Crystal; Symmetry; System; Functional; Remark; Result
HfMnO₄(010) surface; P2/c, #13; 15.4 Å film; CHGNet 0.3.0 (machine-learned potential); not the ground state; specific surface energy 0.82 J/m^2
SnSi7C8; Fmm2; -; GFN1-xTB (tight binding); -; bulk elastic modulus 197 GPa
Sn₄Sb₃Te; Cmmm, #65; I_{Te}, 1 in 4; HSE03; -; mean density of states in a window of roughly ±0.4 eV centred on E_F 0.428 states/eV per atom
Ti₅Rh₄Pt(110) surface; P4/mmm, #123; 8.2 Å film; HSE06; -; theoretical band gap 0.00 eV
NiCuTe(110) surface; F4̄3m, #216; 8.2 Å film; r²SCAN; doubtful: it includes the strain energy of another functional's geometry; specific surface energy 0.76 J/m^2
ZrNbAlC; P3̄m1, #164; -; PBEsol; -; bulk elastic modulus 155 GPa
Zr6AuBi2; P31m; neutral Au-on-Zr antisite (11-fold site), 27-atom cell; PBEsol; -; mean density of states in a window of roughly ±0.4 eV centred on E_F 0.810 states/eV per atom
L10 CoPt; P4/mmm, #123; Ti_{Pt}, 1 in 16; r²SCAN; doubtful; "lattice parameter along the a axis 2.671 angstrom; unit cell dimension c 3.737 angstrom; mean dopant-site bond length (CN = 12) 2.650 angstrom; relative variation of the volume per atom -0.085 %"